transition-state theory on r2SCAN+rVV10 run on amorphous TiO2 with 4.1 OH per nm², reaction MoO2Br2 → MoO2Br* + Br*, 1.46 nm² cell, gas at 10 Pa (remark: this method missed its lab check on sticking probabilities; one patch of a glass that a learned potential made; the saddle may be that of another motion; with estimated vibrations) finished: log10 of the prefactor of the reaction from the adsorbed state in s⁻¹ (250 °C) = 13.3, log10 of the rate constant of the reaction from the adsorbed state in s⁻¹ (250 °C) = 10.1